DFT results

The band of the bend of OH bonded to Si (mixed with the Si-O stretch of OH bonded to Si; motion of the slab's own bonds; the 2nd highest in wavenumber of 3 such; one mode per cell) at the reacting site after the step Hf-O-H* + ZnEt2 → Hf-O-ZnEt* + C2H6 (earlier: HfCl4 binds at O-H and loses Cl as HCl, then H2O replaces the grafted group's Cl with OH, releasing HCl (three times)) on OH-terminated α-cristobalite SiO2(101) with 4.9 single Si-OH groups per nm² (slab model with a cell area of 1.6 nm²) was studied in DFT (PBEsol) (remark: not checked against measurements; another conformer than in r2SCAN+rVV10; the product may have lower forms; rough, from few k-points), where its total in-plane IR intensity per cell (both components added) equals 30 km/mol.

Within r2SCAN+rVV10, the band of the antisymmetric Si-H stretch of SiH3 bonded to Si (2 modes per cell) at the reacting site after the step SiH4(g) → SiH3* + H* (at two neighbouring top atoms (bare Si and bare Si)) on otherwise H-covered Si(111) (1.2 nm² cell) (remark: not checked against measurements; the product may have lower forms) is found to have an infrared band strength per cell for out-of-plane polarisation of 0.1 km/mol.